DFT results

amorphous InGaZnO4 (a-InGaZnO4), O atom (bonded to 2 In and 2 Ga at 1.89 to 2.31 Å), quenched, defect-free, sample ID 2 by r2SCAN with semicore states (remark: such values missed their lab check; a learned potential made the glass) → quadrupole coupling C_Q of ¹⁷O -2.37 MHz